crystal  symmetry  system  method  remark  result
HfW2N4  Pbcn  -  DD-r2SCANH with spin-orbit coupling  -  theoretical band gap 1.4 eV
LiNbO3-type zinc metagermanate  R3c  V_{O}⁰  r2SCAN meta-GGA  -  change in net magnetic moment per vacancy 0.00 μ_B
RaMnO₃  P6₃/mmc  -  r2SCAN+U  -  E_f -2.5 eV/atom
Cd₂ZnTe₃  Cc  (3 3 1̄) slab  r2SCAN+rVV10  -  surface energy 0.4 J/m^2
HgBeSe₂  I4̄2d  -  r2SCAN+rVV10  -  V/N 22 Å^3/atom
Hf₂SnN MAX phase  -  (101̄0) slab  r2SCAN meta-GGA  perhaps lowered by a distortion  surface energy 1.3 J/m^2
YCdScTe₄  Imma  -  HSE06 hybrid DFT  -  theoretical smallest valence-to-conduction band separation at the same k-point 0.59 eV; theoretical E_gap with SO coupling 0.28 eV
Li₂FeAlO₄  Pc  -  r2SCAN+U  -  ρ 3.16 g/cc; energy relative to competing phases 24 meV per atom
TmAgS₂  Pnma  -  r2SCAN meta-GGA  -  ρ 6.45 g/cc; energy relative to competing phases -18 meV per atom
Ta₃W₈N₁₈  Amm2  -  r2SCAN meta-GGA  -  ρ 12.05 g/cc; energy relative to competing phases 64 meV per atom; E_coh per atom 6.67 eV/atom; N(E_F) 0.22 per eV per atom
cadmium hydroxychloride  P6₃mc  -  r2SCAN+rVV10  -  energy gain upon hole self-trapping 0.45 eV; depth of the in-gap state of the self-trapped hole 2.10 eV
ZrTi₃N₄  Cmmm  -  r2SCAN meta-GGA  -  E_f -1.9 eV/atom
MgAs2O6  P42/mnm  -  HSE06 hybrid DFT  -  V/N 9 Å^3/atom
AgAsO3  Fd-3m  -  r2SCAN meta-GGA  -  bulk modulus B 176 GPa
K₄CaI₆  R3̄c  -  r2SCAN+rVV10  -  E_f -1.7 eV/atom
Nb3Ir  Pm-3n  (110) surface  r2SCAN meta-GGA  -  surface energy 2.9 J/m^2